Calculated properties

Task: estimate the SevenNet-0 (machine-learned potential) result for FeMnB2 [Pmc21].
Answer: ΔH$_{f}$ -0.44 eV/atom

Task: estimate the r2SCAN result for Cu1 Li1 O6 Ta2 [No. 148] (2 + 2 superlattice).
Answer: m$_{h}$* (harmonic average over directions) 2.491 m₀

Task: estimate the PBEsol result for GaAlSb2 [Cm].
Answer: average electron effective mass 0.12 m₀

Q: What does WC give for TaW$_{3}$ [R$\bar{3}$m, #166]?
A: The D(E) averaged from about 0.4 eV below to about 0.4 eV above E$_{F}$ is 0.405 states/eV per atom.

Task: estimate the PBE+D3(BJ) result for a 2D sheet of MoSSe (bilayer, one layer rotated by 180°, S at the hollow site).
Answer: interlayer binding energy of the bilayer 0.482 J m-2

Q: What does PBEsol give for Ni2SeS [R3m] (2 + 2 superlattice)?
A: The ΔH$_{f}$ is -0.40 eV/atom.

Task: estimate the PBE+D3(BJ) result for a 2D sheet of cadmium(II) chloride (CdCl$_{2}$).
Answer: calculated electronic band gap 3.97 eV

Q: What does HSE06 give for a 2D sheet of indium(II) sulfide (InS) (bilayer, one layer rotated by 180°, S at the hollow site)?
A: The calculated electronic band gap is 2.19 eV.